With transition-state theory on ωB97M-V//r²SCAN+rVV10, we obtain for the reaction N-H* + HfCl4 → N-HfCl3* + HCl at a full inhibitor layer of butanethiol (bound by BuSH + NH2* → C4H9S* + NH3; 3.8 per nm²), less one molecule per cell, on aminated monoclinic HfO2(001) with 3.8 × 10¹⁴ cm⁻² bridging NH2 and 3.8 × 10¹⁴ cm⁻² bridging OH (1.06 nm² slab cell, gas phase at 10 Pa) (remark: not checked against measurements; an unconfirmed saddle; the slab has a lower form; with estimated vibrations) a log10[k(250 °C)/s⁻¹] for the adsorbed precursor state reacting of -9.1. Calculations on the reaction C4H11O3Si* + H2 → Si(nBu)(OH)3 + H* at a full inhibitor layer of butyltrihydroxysilane (bound by Si(nBu)(OH)3 → SiC4H11O3* + ½ H2; 5.6 per nm²) on bare TiN(100) (1.78 nm² cell) with optB88-vdW//r²SCAN+rVV10 (remark: r2SCAN+rVV10 missed its lab check on layers' densities and losses; a higher saddle may lie on the way) yield an activation barrier relative to the adsorbed state of 2.92 eV and an E_TS relative to the separated reactants of 2.85 eV.